Simulation summary

| compound | symmetry | system | functional | remark | result |
|---|---|---|---|---|---|
| Ge2S3 | Pnma | at 600 K | r2SCAN+rVV10 | - | Λ_median of heat-carrying phonons 7.0 nm; median speed of heat-carrying phonons 2.1 km s⁻¹; median relaxation time τ of the heat carriers 2.8 ps |
| Zn2SnSiN4 | I-4 | - | r2SCAN | - | root-mean-square displacement of Zn along one axis at 298 K 0.071 Å; root-mean-square displacement of Sn along one axis at 298 K 0.058 Å; root-mean-square displacement of Si along one axis at 298 K 0.055 Å; root-mean-square displacement of N along one axis at 298 K 0.065 Å |
| orthorhombic AlWB | Cmcm | - | r2SCAN + SOC | The undoped crystal's own electrons and holes change the coefficient by 10 μV/K or more up to 10²¹ per cm³ at 300 K, up to 10²¹ at 600 K and up to 10²¹ at 900 K, and the second set's often at heavier doping and lower temperature too. Those values, of which some even have their sign reversed, hang on the overlap, and on giving electrons and holes the same relaxation time. r2SCAN can close a real gap. HSE06 gives these bands no gap | intrinsic electrical conductivity in the c direction divided by the relaxation time at 300 K 190 ×10¹⁸ per Ω m s; intrinsic electrical conductivity in the c direction divided by the relaxation time at 600 K 200 ×10¹⁸ per Ω m s; intrinsic electrical conductivity in the c direction divided by the relaxation time at 900 K 200 ×10¹⁸ per Ω m s |
| cubic MoW₇ | Im-3m | - | r2SCAN | - | average linear TEC at T = 100 K 2.8 10⁻⁶/K; average linear TEC at T = 200 K 4.0 10⁻⁶/K; average linear TEC at T = 300 K 4.3 10⁻⁶/K; average linear TEC at T = 400 K 4.5 10⁻⁶/K; average linear TEC at T = 500 K 4.5 10⁻⁶/K; average linear TEC at T = 700 K 4.6 10⁻⁶/K |